Computed values

Task: estimate the r2SCAN+U+rVV10 shifted to the HSE06 gap result for cesium hexachlorotitanate(III) (C2/c).
Answer: index of refraction at 589 nm for light polarized 27° from the c-axis 1.73, refractive index along the b axis at 589 nm 1.73 and n (λ = 589 nm, E at 37° to a) 1.75

Task: estimate the r2SCAN shifted to the HSE06 gap result for AcPuN3 (C2/m).
Answer: refractive index n for 589 nm light polarised nearly normal to the b–c plane 3.13, refractive index along the b axis at 589 nm 3.59 and index of refraction at 589 nm for light polarized 4° from the c-axis 3.77